DFT results

compound; symmetry; case; functional; remark; result
Ta4Cu2Ni intermetallic; Cmmm; -; DFT-HSE06; -; "average DOS within approximately ±0.4 eV of the Fermi level 0.672 states/eV per atom; Γ-point frequency of the computational cell's topmost phonon branch 305.2 cm⁻¹; excess enthalpy over a mechanical mixture of P6/mmm Ta4Cu3 and P6/mmm Ta4Ni3 23.95 meV/atom"
MgZnO2; I41/amd; at 2.5 GPa; PET-OMAD-S (machine-learned potential); -; "κ_l,avg (300 K) 13.55 W/(m K); in-plane (⊥ c) lattice thermal conductivity at 300 K 13.44 W/(m K); lattice contribution to the c-axis thermal conductivity at 300 K 13.78 W/(m K); mean phonon thermal conductivity κ_ph at 300 K, excluding phonon-isotope scattering 13.74 W/(m K)"
ordered Ti0.75Hf0.25Zn; P4/mmm; -; MACE-MPA-0 (machine-learned potential); -; formation energy from the elements -0.19 eV/atom
S2Sb; C2/m; -; HSE06+D3(BJ); -; volume per atom 23.4 A^3/atom
ordered LiSn0.5Ge0.5Se2; Cm; -; WC; doubtful: it includes the strain energy of another functional's geometry; formation energy from the elements -0.68 eV/atom
MgSe3Si; R-3; -; BLYP; -; volume per atom 23.0 A^3/atom
ordered Hg0.5Cd0.25Zn0.25O; I-42m; -; PET-OMat-S (machine-learned potential); doubtful: the cell is unstable against strain in DFT; bulk elastic modulus 92 GPa
Zr3Sc3Ru2Pt4 intermetallic; I4/mmm; -; DFT-PBEsol; without LO-TO splitting; maximum zone-center phonon frequency (no LO-TO splitting) 268 cm⁻¹